Crystal	Space group	Case	Theory	Remark	Result
YTaAs	I4/mmm	(001)-plane biaxial strain: +2.25%, cell clamped out of plane	HSEsol	without LO-TO splitting	top zone-centre optical mode 212 cm^-1
YZn₂Ga₂	I4/mmm	-	DFT-HSE06	-	min. optical phonon freq. at Γ (imag. as negative) 78.73 cm^-1
CsGaTe₂	C2	-	TASK	-	orientationally averaged effective hole mass (harmonic average) 0.953 mₑ
MgInAlSe₃S	P1	-	DFT-r2SCAN	-	crystal density 3.875 g/cm³; avg. NN distance rNN 2.380 Å; unit-cell parameter a 5.859 Å; cell length b 5.900 Å; lattice constant c 6.785 Å; mean interatomic distance between selenium and its 3 nearest neighbouring atoms 2.525 Å
RbBeAs	P6̄m2	-	DFT-HSE06	-	elastic Debye temperature θD 318.5 K
SbNSe	P2₁/c	-	PBEsol+D3	doubtful: the cell isn't fully relaxed	orientationally averaged effective hole mass (harmonic average) 0.158 mₑ
dihafnium sulfide	P6₃/mmc	(101̄0) biaxial strain, ε = +1.2%	DFT-r2SCAN	without LO-TO splitting	top zone-centre optical mode 304 cm^-1
Cu2Te2S	C2/m	+3% biaxial strain in the (001) plane	DFT-r2SCAN	-	volume 23.0 A^3/atom
NaAgAl₂S₂Te₂	C2	-	DFT-PBEsol	doubtful: the cell and its end members may not have kept one structure	AgAlSTe–NaAlSTe mixing energy (I212121 endmembers as reference) 2.870 meV per atom
nickel diphosphide	Pnnm	-	SCAN	doubtful: it includes the strain energy of another functional's geometry	E − E_pyrite -10.36 meV per atom
CaIn₂Sn₂	P3̄m1	-	DFT-r2SCAN	-	volume 29.8 A^3/atom
Ni₄BC	P4/mmm	-	DFT-PBEsol	-	volume 9.0 A^3/atom
Ga7P3As2Sb2	R3m	+3.6% shear strain between [11-20] and [0001]	DFT-HSE06	-	calculated minimum direct energy gap 0.308 eV; energy difference ΔE with respect to the unstrained lattice 3.857 meV per atom; shearing stress (τ) 1.463 GPa
Mn4ZnSSeTe3	Cm	-	DFT-PBEsol	not the ground state	ΔHf -0.09 eV atom⁻¹
A15 Mo3Sn	Pm-3n	-	DFT-r2SCAN	-	ν (Hill average) 0.292; vL (polycrystal) 6.110 km/s; aggregate shear-wave velocity VS 3.314 km/s; elastic Debye temperature θD 431.9 K
Ta₂Ti₂GeSi	P4mm	-	DFT-PBEsol	-	ΔHf -0.56 eV atom⁻¹
Cu2In2Sn	P-3m1	on the lattice of Rh2In2Sn	LDA (VWN)	-	density of states within about 0.2 eV of the Fermi energy 0.337 states/eV per atom
lutetium nickel borocarbide	I4/mmm	-	DFT (LDA)	-	volume 10.0 A^3/atom
Cs2Sr2PBi	P4mm	-	r2SCAN+D3(BJ)	-	calculated energy band gap 1.45 eV
PbGe	Pmma	-	DFT-PBEsol	doubtful: it relaxed to a cell whose proportions differ from the given one's by over 8%	density of states within about 0.2 eV of the Fermi energy 0.372 states/eV per atom; average Fermi velocity 7.444 10⁵ m/s
GeS	P3m1	+1% biaxial strain in the (0001) plane	rev-vdW-DF2	-	energy difference ΔE with respect to the unstrained lattice 1.088 meV per atom; half-trace of the in-plane stress tensor (compression negative) 0.733 GPa
Ti₃Ir₂Si₃	P6̄2m	-	PET-OMAD-S (machine-learned potential)	-	G_Hill 99.52 GPa; VRH Young's modulus 249.2 GPa; elastic modulus C11 300.2 GPa; elastic modulus C12 120.0 GPa; elastic modulus C13 87.27 GPa; elastic modulus C33 316.8 GPa
Sc3VO4Br4	Fmm2	at 6 GPa	LDA (VWN)	-	net magnetization 0.17 μ_B/atom
Sr₂OPo	P4/nmm	-	DFT-PBEsol	-	elastic modulus C13 14.26 GPa; elastic modulus C33 83.59 GPa; elastic modulus C44 14.50 GPa; ν (Hill average) 0.296; vL (polycrystal) 3.450 km/s; aggregate shear-wave velocity VS 1.859 km/s